Simulation summary

* rhombohedral ordered PbS$_{0.8}$Se$_{0.2}$ [R$\bar{3}$m, #166], -0.8% [1$\bar{1}$00] uniaxial strain: DFT (PBE) ΔE vs. the undeformed cell 0.350 meV per atom, applied uniaxial stress (σ > 0 for tension) -0.479 GPa
* monoclinic Ga$_{6}$SbBi$_{5}$ [Cm, #8], uniaxially strained by -4.5% along [010], zero transverse strain: BLYP (remark: doubtful) ΔE vs. the undeformed cell 13.50 meV per atom
* AgSbSeTe [P3m1], +2% biaxial strain in the (0001) plane: DFT (PBE) ΔE vs. the undeformed cell 4.777 meV per atom, average of the two in-plane principal stresses (tension taken as positive) 1.404 GPa
* monoclinic ordered Zr$_{0.25}$Ti$_{0.75}$O$_{2}$ [Cm, #8], +2.4% (100) biaxial strain: DFT (PBE) ΔE vs. the undeformed cell 10.34 meV per atom, average of the two in-plane principal stresses (tension taken as positive) 5.131 GPa
* monoclinic FeCo$_{2}$ [C2/m, #12], -1.5% (001) biaxial strain: MEAM (force field) ΔE vs. the undeformed cell 4.602 meV per atom, average of the two in-plane principal stresses (tension taken as positive) -3.807 GPa
* monoclinic GeSi$_{2}$N$_{4}$ [Pm, #6], +1.5% [100] uniaxial strain: SevenNet-0+D3(BJ) (machine-learned potential) ΔE vs. the undeformed cell 1.893 meV per atom, applied uniaxial stress (σ > 0 for tension) 3.686 GPa
* rhombohedral ordered Sc$_{0.75}$Al$_{0.25}$N [R$\bar{3}$m, #166], -2.4% [0001] uniaxial strain: PET-MAD-S 1.6+D3(BJ) (machine-learned potential) ΔE vs. the undeformed cell 8.451 meV per atom, applied uniaxial stress (σ > 0 for tension) -10.94 GPa
* trigonal Mg$_{5}$ZnO$_{6}$ [P31m, #157], (10$\bar{1}$0) biaxial strain, ε$_{∥}$ = +3%, ε$_{⊥}$ = 0: DFT (PBEsol) ΔE vs. the undeformed cell 16.40 meV per atom, average of the two in-plane principal stresses (tension taken as positive) 7.292 GPa